A Ga-on-Ge substitution (Ga<sub>Ge</sub>) (next to 4 Cu and 4 V) in ZrVCu<sub>2</sub>Ge<sub>4</sub> (zirconium vanadium copper germanide) (space group P4mm, no. 99) (1 out of 16) was studied in r2SCAN, where its substitutional energy equals -0.15 eV.
A (11-20) slab of Sc<sub>2</sub>AsTe (space group P6<sub>3</sub>/mmc, no. 194) (film thickness 7.8 Å) was studied in PBEsol, where its theoretical energy band gap equals 0.00 eV.